First-principles data

Calculations on Sn substituting for Bi in rhombohedral Bi in R-3m (1 in 32) with GGA-PBEsol (remark: doubtful) yield a substitution energy of 0.19 eV. Calculations on a Hg-for-Zn substitution (Hg_Zn) (site 2 of 3) in CaMg2Zn9 in C2/m (1 of 27 replaced) with r2SCAN+SOC (remark: doubtful: it includes the strain energy of another functional's geometry) yield a substitution energy of 0.18 eV. With AM05, we obtain for an Ag-for-Tl substitution (Ag_Tl) (site 2 of 2) in AuTlSb in Pna21 (1 of 8 replaced) (remark: doubtful: it includes the strain energy of another functional's geometry) a substitution energy of 0.86 eV. With r2SCAN-L, we obtain for P substituting for Te (site 1 of 2) in Pd13Te3 in Fd-3m (1 in 6) (remark: doubtful: it includes the strain energy of another functional's geometry) a substitution energy of -0.73 eV. Calculations on a Re-for-Ni substitution (Re_Ni) in L12 Ni3Ge in Pm-3m (1 of 24 replaced) with rev-vdW-DF2 (remark: doubtful: it includes the strain energy of another functional's geometry) yield a substitution energy of 1.74 eV. With optB88-vdW, we obtain for a Ga-for-Si substitution (Ga_Si) in La2RhSi3 in P6/mmm (1 of 12 replaced) (remark: doubtful: it includes the strain energy of another functional's geometry) a substitution energy of 0.33 eV. Calculations on Sb substituting for Hg (site 5 of 7) in Hg7Se2Te5 in P1 (1 in 14) with optB88-vdW (remark: doubtful: it includes the strain energy of another functional's geometry) yield a substitution energy of 0.84 eV. With SevenNet-0 (machine-learned potential), we obtain for Sn substituting for Zn in rock-salt ZnO in Fm-3m (1 in 27) a substitution energy of 1.94 eV.